Simulation summary

crystal & symmetry & system & functional & remark & result \\
\hline
Mg$_2$Hg$_2$SSe$_3$ & P3m1 & - & DFT-r2SCAN & - & effective mass of electrons 0.09 mₑ \\
BiVF6 & R-3 & - & AM05 & doubtful: it includes the strain energy of another functional's geometry & E$_f$ -2.50 eV atom⁻¹ \\
ZnPb$_3$SSe$_3$ & Cm & - & DFT-PBEsol & without LO-TO splitting & maximum zone-center phonon frequency (no LO-TO splitting) 220 1/cm \\
Pt3Ni & P63/mmc & at 8 GPa & DFT-PBEsol & - & DOS spin polarization near E$_F$ -41.38 %; largest on-site spin moment 0.602 μ_B \\